Simulation summary

Al_Zr–V_O pair at the 180° (100) DW in polar o-phase ZrO2 (Pca2_1), with the tetragonal pattern reversed and the polar layers in register, charge +1, defect at (0, 0, 0) and (-0.25, -0.25, 0.25) of the non-polar parent's cell, 3-fold O site, one defect per 51 Å² of wall | LDA on r2SCAN+rVV10 geometries (remark: not checked against measurements; uncorrected for its images' field, which can attract the wall) | energy difference between the two domains (absolute value): 0.008 eV
Y_Hf–V_O pair at the 180° (100) DW in polar o-phase Hf0.5Zr0.5O2 (Pca2_1), tetragonal displacement pattern reversed, zero shift between polar layers, layered cation ordering alternating along the c axis, defect pair with q = +1 at (0, 0, 0) and (-0.25, -0.25, -0.25) in nonpolar parent coordinates, O site of coordination number 3, areal pair density 1/(51 Å²) on the wall | LDA on r2SCAN+rVV10 geometries (remark: not checked against measurements; uncorrected for its images' field, which can attract the wall; the defect changes its form as the wall passes) | energy difference between the two domains (absolute value): 0.801 eV
Y in place of Hf paired with a vacancy of O at the 180° domain wall on (100) in polar orthorhombic (Pca21) HfO2, with the tetragonal pattern reversed and the polar layers in register, charge +1, defect at (0, 0, 0) and (0.25, -0.25, 0.25) of the non-polar parent's cell, 3-fold O site, one defect per 51 Å² of wall | PBEsol on r2SCAN+rVV10 geometries (remark: not checked against measurements; the defect changes its form as the wall passes; uncorrected for its images' field, which can attract the wall) | energy difference between the two domains (absolute value): 0.015 eV
Y_Zr–V_O pair at the 180° (010) DW in polar o-phase ZrO2 (Pca2_1), tetragonal mode unflipped at the wall, zero polar-layer shift, total defect charge +1, sites (0, 0, 0) and (-0.25, -0.25, 0.25) of the nonpolar prototype cell, 3-fold O site, areal pair density 1/(54 Å²) | PBEsol on r2SCAN+rVV10 geometries (remark: not checked against measurements; uncorrected for its images' field, which can attract the wall) | energy difference between the two domains (absolute value): 0.034 eV
La_Hf at the head-to-tail 90° (011) DW in o-HfO2 (Pca21), defect on the (0, 0, 0) site of the non-polar parent cell, charge state -1, twinned by (a,c,b) so that b and c interchange, 74 Å² of domain-wall area per defect | r2SCAN+rVV10 (remark: not checked against measurements; the periodic cell distorts the wall's potential step; uncorrected for its images' field, which can attract the wall) | energy difference between the two domains (absolute value): 0.000 eV
vacant O site at the 180° domain wall lying in the (010) plane of the polar o-phase (Pca2₁) of HfO2, DW type: tetragonal pattern conserved with no polar-layer offset, charge: +2, defect position in nonpolar parent cell: (0.25, 0.75, 0.25), site: 3-fold O, DW area per defect: 53 Å² | PBEsol on r2SCAN+rVV10 geometries (remark: not checked against measurements; uncorrected for its images' field, which can attract the wall) | energy difference between the two domains (absolute value): 0.020 eV
Al_Hf–V_O pair at the 180° (100) DW in polar o-phase HfO2 (Pca2_1), tetragonal mode unflipped at the wall, zero polar-layer shift, total defect charge +1, sites (0, 0, 0) and (0.25, -0.25, 0.25) of the nonpolar prototype cell, 3-fold O site, areal pair density 1/(51 Å²) | HSE06 on r2SCAN+rVV10 geometries (remark: not checked against measurements; uncorrected for its images' field, which can attract the wall) | energy difference between the two domains (absolute value): 0.668 eV
an interstitial O at the 180° domain wall on (010) in polar orthorhombic (Pca21) Hf0.5Zr0.5O2, with the tetragonal pattern reversed and the polar layers in register, which is locally Pbca, cations ordered in planes that alternate along c, charge -2, defect at (0.5, 0, 1) of the non-polar parent's cell, one defect per 53 Å² of wall | PBEsol on r2SCAN+rVV10 geometries (remark: not checked against measurements; the defect partly reverses its neighbours; the defect changes its form as the wall passes; uncorrected for its images' field, which can attract the wall) | energy difference between the two domains (absolute value): 0.000 eV